* gaseous OPh, name: phenoxyl radical: B2GP-PLYP-D3(BJ)//ωB97X-D3(BJ) (remark: not checked against measurements; spin-contaminated) VIE 8.46 eV, vertical electron affinity 2.29 eV, vertical detachment energy (VDE) of the anion 2.45 eV
* gaseous TaF3(OH), name: trifluoro(hydroxo)tantalum: B2GP-PLYP-D3(BJ)//ωB97X-D3(BJ) (remark: not checked against measurements) VIE 8.39 eV, adiabatic ionization potential 6.93 eV, vertical electron affinity 0.80 eV, adiabatic electron affinity (AEA) 1.52 eV, vertical detachment energy (VDE) of the anion 2.17 eV